Bi<sub>2</sub>LaO<sub>4</sub>I in #123, neutral iodine monovacancy (V<sub>I</sub>), vs. pure elements, 32 atoms/cell by r2SCAN+SOC (remark: doubtful: it includes the strain energy of another functional's geometry) → formation enthalpy 2.16 eV